First-principles data

PET-OMat-S (machine-learned potential) run on La2PdNiCu (P21/m, No. 11), (010) face, film thickness 14.5 Å finished: specific surface energy = 0.9 J/m^2
HSE run on PtAgCuAl9 (P4mm), neutral C interstitial, 48-atom cell finished: DOS within ~0.4 eV of E_F = 0.263 states/eV per atom
PET-MAD-S 1.6 (machine-learned potential) run on Hf3Au2CuAl3 (P-62m) finished: average volume per atom = 17 A^3/atom
PET-MAD-S 1.6+D3(BJ) (machine-learned potential) run on ordered ZnTe0.375Se0.625 (Cm, No. 8) finished: incompressibility = 31 GPa
GGA-PBEsol run on Ca3Au2Ga7 (C2/m, No. 12), Hf dopant on a Ca site (16-fold site), site fraction 1/9 finished: substitutional energy = 0.7 eV
HSE run on Pb2O3 (Pnma, No. 62), (001) face, film thickness 5.9 Å finished: specific surface energy = 0.2 J/m^2
HSE run on Ba4Ti3O10 (Fmm2, No. 42), S dopant on an O site (site 2 of 4), site fraction 1/20 finished: calculated largest spacing between adjacent energy levels near the Fermi level = 3.266 eV, calculated electronic gap between occupied and empty levels = 3.266 eV
PET-OMat-S (machine-learned potential) run on LaNiGe3 (I4mm, No. 107), (100) face, film thickness 6.6 Å finished: specific surface energy = 0.8 J/m^2
HSE run on OsGe (P213, No. 198) finished: average volume per atom = 15 A^3/atom
PBEsol+D3(BJ) run on K2CdGeSe4, (100) surface slab, roughly 8 angstroms thick, using the ordered phase's crystallographic axes, outermost selenium atoms replaced by sulfur finished: calculated E_g = 1.7 eV
HSE run on Ba3Cu3Si2 (R-3m, No. 166), neutral H at an interstitial site, 32-site supercell, all Δμ = 0 relative to the elemental phases (remark: doubtful: it includes the strain energy of another functional's geometry) finished: defect formation energy = 0.1 eV
r2SCAN-L run on BaBF5 (Pmn21, No. 31) (remark: doubtful: it includes the strain energy of another functional's geometry) finished: ΔE_f = -3.5 eV atom⁻¹